DFT results

r²SCAN+rVV10 predicts that Ag2BeSnS4(123) surface (I-4, #82) (remark: may be polar) has a surface energy of 0.68 J/m2. DFT (r2SCAN) predicts that LaHgGa(10-13) surface (P63mc, #186) has a surface energy of 1.03 J/m2. DFT (r2SCAN) gives TbIrGa3(001) surface (Pnma, #62) a surface energy of 1.42 J/m2. DFT (r2SCAN) gives the (201) surface of SrCaTi2O6 (Cmcm) a surface energy of 1.22 J/m2. DFT (r2SCAN) predicts that Ba2GeO4(101) surface (Pna21, #33) has a surface energy of 0.78 J/m2. r²SCAN+rVV10 predicts that Hf4RhCu(001) surface (P4/mmm, #123) has a surface energy of 2.14 J/m2. DFT (r2SCAN) gives the (100) surface of Hf4N5 (I4/m) a surface energy of 1.70 J/m2. r²SCAN+rVV10 gives the (001) surface of Ag2HgSnS4 (I-42m) (remark: may be polar) a surface energy of 0.99 J/m2. DFT (r2SCAN) gives perovskite SrUO3(001) surface a surface energy of 0.77 J/m2. DFT (r2SCAN) gives the (100) surface of Mg4Ir2B3 (C2/m) a surface energy of 1.32 J/m2. DFT (r2SCAN) predicts that ordered Sr0.75Ca0.25TiO3(121) surface (Pm, #6) has a surface energy of 1.25 J/m2. DFT (r2SCAN) predicts that Tb2Ni2Sn(100) surface (P4/mbm, #127) (no spin) has a surface energy of 1.39 J/m2.